Sr2Pt3O8 [C2/m], no spin; r2SCAN; E_form: -1.49 eV atom⁻¹
Zn2TeS [I-42d]; r2SCAN; E_form: -0.74 eV atom⁻¹
PbCeV2O8 [No. 119]; r2SCAN+U+rVV10; E_form: -2.57 eV atom⁻¹
Th6Mn23-type Lu6Fe23 [Fm-3m]; r2SCAN; E_form: -0.07 eV atom⁻¹
L11 PtCu [No. 166]; r2SCAN; E_form: -0.18 eV atom⁻¹
MgZn2Te3 [Cc]; HSE06; E_form: -0.75 eV atom⁻¹
ZnWO4 [No. 13]; r2SCAN; E_form: -2.14 eV atom⁻¹ [observed: formation enthalpy -294.6 kcal/mol, or -2.129 eV/atom (sanmartinite, 298 K)]
ordered Ge0.5Si0.5O2 [No. 20]; r2SCAN; E_form: -2.37 eV atom⁻¹